r2SCAN+rVV10 predicts that Mg_3 on Ru(0001) with every fcc hollow filled by H (lowest flat-lying form) has a minimum Mg-Mg interatomic distance in the cluster of 2.95 Å, a shortest adsorbate–H(surface) distance of 2.04 Å, a net spin magnetization of the cluster by Hirshfeld partitioning of 0.0 Bohr magnetons and an adhesion energy from a single-point free-cluster reference at the supported geometry (positive if bound) of 5.11 eV.
r2SCAN+rVV10 gives Mg_6 cluster on the clean ZrN(100) surface (lowest heaped or upright form) (remark: the program warned about an electronic state) a minimum Mg-Mg interatomic distance in the cluster of 3.11 Å, a shortest adsorbate–N(surface) distance of 2.21 Å, a net spin magnetization of the cluster by Hirshfeld partitioning of 0.4 Bohr magnetons and an adhesion energy from a single-point free-cluster reference at the supported geometry (positive if bound) of 7.45 eV.